* shorted capacitor of monoclinic (P21/c) Hf0.5Zr0.5O2 (001) between O-ended IrO2(100) electrodes, 8 cation planes thick, ordered alloy, clamped to the polar phase's lattice, twofold axis a along the polar phase's long axis, rutile IrO2 strained to fit the film, abrupt single-domain model: r2SCAN+rVV10 (remark: not checked against measurements; the reference film became distorted at an interface) relative energy (same capacitor with a polar film = 0) 10 meV per formula unit, combined interface and field term in the energy relative to the polar-film capacitor 0.43 J/m2
* a shorted capacitor of monoclinic (P21/c) ZrO2 (001) between Ta-ended TaN(111) electrodes, 8 cation planes thick, clamped to the polar phase's lattice, twofold axis a along the polar phase's long axis, rock-salt TaN strained to fit the film, abrupt single-domain model: PBEsol on r2SCAN+rVV10 geometries (remark: not checked against measurements; an electrode reconstructed in the reference capacitor) relative energy (same capacitor with a polar film = 0) -35 meV per formula unit
* shorted capacitor of monoclinic (P21/c) ZrO2 (001) between RuAl(110) electrodes, 8 cation planes thick, clamped to the polar phase's lattice, twofold axis a along the polar phase's long axis, CsCl-type RuAl strained to fit the film, abrupt single-domain model: PBEsol with a finer k-mesh on r2SCAN+rVV10 geometries (remark: not checked against measurements) relative energy (same capacitor with a polar film = 0) -45 meV per formula unit